{"formula": "rhombohedral Al₄Rh₃(10-11) slab", "sg": "R-3m, No. 166", "case": "10.7 Å thick layer", "xc": "r2SCAN", "electronic DOS in a window of about ±0.2 eV centered on the Fermi energy [states/eV per atom]": 0.458}
{"formula": "monoclinic In₆AuPd₅(001) slab", "sg": "P2/m, No. 10", "case": "7.0 Å thick layer", "xc": "r2SCAN", "remark": "doubtful", "electronic DOS in a window of about ±0.2 eV centered on the Fermi energy [states/eV per atom]": 0.484}
{"formula": "orthorhombic Al₄CuAg₂(010) slab", "sg": "Imm2, No. 44", "case": "7.7 Å thick layer", "xc": "PBEsol", "remark": "doubtful: the cells may differ in a second way, such as a distortion that only some of them made, so their differences needn't come from the stated change", "electronic DOS in a window of about ±0.2 eV centered on the Fermi energy [states/eV per atom]": 0.354}
{"formula": "cubic CuNiScMg(110) slab", "sg": "F-43m, No. 216", "case": "4.4 Å thick layer", "xc": "PBEsol", "electronic DOS in a window of about ±0.2 eV centered on the Fermi energy [states/eV per atom]": 0.912}
{"formula": "Ir₈Mg", "case": "thin (110)-oriented layer, ~12 Å thick ({100} of the parent cubic lattice), outermost Ir replaced by Co", "xc": "HSE06", "electronic DOS in a window of about ±0.2 eV centered on the Fermi energy [states/eV per atom]": 0.485, "spin polarisation near the Fermi level [%]": -14.85, "largest on-site spin moment [μ_B]": 2.350}
{"formula": "Ta2V2C3", "sg": "C2/m", "xc": "HSE06", "electronic DOS in a window of about ±0.2 eV centered on the Fermi energy [states/eV per atom]": 0.383}
{"formula": "Ti2Nb3N5", "sg": "C2/m", "case": "(001) surface, 19.4 Å film", "xc": "HSE06", "electronic DOS in a window of about ±0.2 eV centered on the Fermi energy [states/eV per atom]": 0.294}
{"formula": "tetragonal Al₄Ni₃Ru₂Ti(110) slab", "sg": "P4mm, No. 99", "case": "8.4 Å thick layer", "xc": "PBEsol", "remark": "doubtful", "electronic DOS in a window of about ±0.2 eV centered on the Fermi energy [states/eV per atom]": 0.631}
{"formula": "inverse Heusler GaNiFe₂", "xc": "PBEsol", "electronic DOS in a window of about ±0.2 eV centered on the Fermi energy [states/eV per atom]": 0.553, "average v_F [10⁵ m/s]": 3.643, "spin polarisation near the Fermi level [%]": -11.98, "Hill-averaged shear modulus G_H [GPa]": 72.40, "E_VRH [GPa]": 193.8, "C11 [GPa]": 235.2}
{"formula": "Ba2PtPdGa6", "sg": "R-3m", "xc": "r²SCAN+SOC", "electronic DOS in a window of about ±0.2 eV centered on the Fermi energy [states/eV per atom]": 0.232}
{"formula": "tetragonal CuAgCo₂(100) slab", "sg": "I4/mmm, No. 139", "case": "8.9 Å thick layer", "xc": "HSE06", "remark": "doubtful", "electronic DOS in a window of about ±0.2 eV centered on the Fermi energy [states/eV per atom]": 0.159, "spin polarisation near the Fermi level [%]": 2.15}
{"formula": "BaCuZn2", "sg": "R-3m", "case": "(11-20) surface, 8.5 Å film", "xc": "HSE06", "electronic DOS in a window of about ±0.2 eV centered on the Fermi energy [states/eV per atom]": 0.544}
{"formula": "ScNi2Sb", "sg": "P63/mmc", "case": "(10-10) surface, 7.2 Å film", "xc": "LDA", "electronic DOS in a window of about ±0.2 eV centered on the Fermi energy [states/eV per atom]": 0.714}
{"formula": "tetragonal SnMg₄Sb(101) slab", "sg": "P4/mmm, No. 123", "case": "11.8 Å thick layer", "xc": "PBEsol", "remark": "doubtful", "electronic DOS in a window of about ±0.2 eV centered on the Fermi energy [states/eV per atom]": 0.505}
{"formula": "orthorhombic Ga₄Y", "sg": "Imma, No. 74", "xc": "HSE06", "remark": "doubtful", "electronic DOS in a window of about ±0.2 eV centered on the Fermi energy [states/eV per atom]": 0.268}
{"formula": "hexagonal BiInSc₄N₂(11-20) slab", "sg": "P-6m2, No. 187", "case": "4.9 Å thick layer", "xc": "r²SCAN+SOC", "electronic DOS in a window of about ±0.2 eV centered on the Fermi energy [states/eV per atom]": 0.836}
{"formula": "cubic Cu₂ScMg", "sg": "Fm-3m, No. 225", "xc": "PBEsol", "electronic DOS in a window of about ±0.2 eV centered on the Fermi energy [states/eV per atom]": 0.665, "average v_F [10⁵ m/s]": 5.042, "Hill-averaged shear modulus G_H [GPa]": 41.04, "E_VRH [GPa]": 106.7, "C11 [GPa]": 122.8, "C12 [GPa]": 71.98}
{"formula": "orthorhombic SnNbTi₂(001) slab", "sg": "Cmcm, No. 63", "case": "4.7 Å thick layer", "xc": "r2SCAN", "remark": "doubtful: the cells may differ in a second way, such as a distortion that only some of them made, so their differences needn't come from the stated change", "electronic DOS in a window of about ±0.2 eV centered on the Fermi energy [states/eV per atom]": 1.154}
{"formula": "Y4Ga2N", "case": "(001) film, about 15 Å thick (on the ordered crystal's own axes)", "xc": "PBEsol+SOC", "electronic DOS in a window of about ±0.2 eV centered on the Fermi energy [states/eV per atom]": 0.513}
{"formula": "monoclinic Ag₇Pd₅(100) slab", "sg": "C2/m, No. 12", "case": "6.4 Å thick layer", "xc": "optPBE-vdW", "remark": "doubtful", "electronic DOS in a window of about ±0.2 eV centered on the Fermi energy [states/eV per atom]": 0.503}
{"formula": "trigonal Al₃Cu₂Rh(11-20) slab", "sg": "P-3m1, No. 164", "case": "8.4 Å thick layer", "xc": "r2SCAN", "remark": "doubtful", "electronic DOS in a window of about ±0.2 eV centered on the Fermi energy [states/eV per atom]": 0.340}
{"formula": "TiVC2", "sg": "P63/mmc", "case": "(11-20) surface, 4.5 Å film", "xc": "r2SCAN", "remark": "doubtful: the cells may be in different spin or electronic states, so their differences needn't come from the stated change", "electronic DOS in a window of about ±0.2 eV centered on the Fermi energy [states/eV per atom]": 0.488}
{"formula": "ScHf2NiCu2Al3", "sg": "Amm2", "case": "(010) surface, 16.7 Å film", "xc": "PBEsol", "electronic DOS in a window of about ±0.2 eV centered on the Fermi energy [states/eV per atom]": 0.736}
{"formula": "orthorhombic Mg₂Sr₃Ba₃(010) slab", "sg": "Immm, No. 71", "case": "8.9 Å thick layer", "xc": "SG4", "electronic DOS in a window of about ±0.2 eV centered on the Fermi energy [states/eV per atom]": 1.373}